Calculated properties

Compound; Symmetry; Theory; Remark; Result
ReTbB4; Pbam; r²SCAN; metallic, and in good metals electrons carry most of the heat; "B/G 1.17; longitudinal speed of sound 7.05 km s⁻¹; v_t 4.46 km s⁻¹; average speed of sound 4.90 km s⁻¹; Debye temperature (Θ_D) 669 K; κ_ph,min 1.9 W m⁻¹ K⁻¹"
Y2AgAl; P4/mmm; r²SCAN; -; "interband part of Im ε(ω) at a photon energy of 0.5 eV 13; interband part of Im ε(ω) at a photon energy of 0.75 eV 11; interband part of Im ε(ω) at a photon energy of 1 eV 14; interband part of Im ε(ω) at a photon energy of 1.25 eV 20; interband part of Im ε(ω) at a photon energy of 1.5 eV 21; interband part of Im ε(ω) at a photon energy of 2 eV 16"
Fe5WV4; P4/mmm; r²SCAN; -; "reflectivity for light of wavelength 450 nm 51 %; reflectivity for light of wavelength 550 nm 47 %; reflectivity for light of wavelength 633 nm 51 %; reflectivity for light of wavelength 650 nm 53 %"
C12H14Cl2N2Sn; P21/c; r²SCAN+SOC; -; "spin-orbit-induced spin splitting in the valence band 0.00 meV; VB spin-splitting coefficient α 0.00 eV Å; conduction-band spin splitting Δ_c 0.00 meV; spin-splitting parameter α of the conduction band 0.00 eV Å"